Simulation summary

According to r2SCAN, Mn2Fe3NiB3 [No. 69] (remark: the magnetic order is undecided) has a magnetization M of 0.00 μ_B/atom. At the r2SCAN level, HfSn3 [No. 47] shows a magnetization M of 0.00 μ_B/atom. According to r2SCAN, AuIrO4 [No. 15] has a magnetization M of 0.00 μ_B/atom. At the r2SCAN+rVV10 level, SbAsSe4 [No. 14] shows a magnetization M of 0.00 μ_B/atom. According to r2SCAN, Ta2CuB2 [R-3m] has a magnetization M of 0.00 μ_B/atom. According to r2SCAN+rVV10, Nb3MnP4 [Amm2] has a magnetization M of 0.00 μ_B/atom. According to r2SCAN+U+rVV10, VSeF2 [No. 4] (remark: the magnetic order is undecided) has a magnetization M of 0.00 μ_B/atom. According to r2SCAN, Ca5CAs2 [No. 63] (remark: the magnetic order is undecided) has a magnetization M of 0.03 μ_B/atom. According to r2SCAN, MgBe6C2N2 [No. 115] has a magnetization M of 0.00 μ_B/atom. At the r2SCAN+rVV10 level, NiTiTe4 [No. 164] shows a magnetization M of 0.00 μ_B/atom. At the r2SCAN level, PtAl4Ge5 [No. 166] shows a magnetization M of 0.00 μ_B/atom. At the r2SCAN level, Ti2B2N [R-3m] shows a magnetization M of 0.00 μ_B/atom.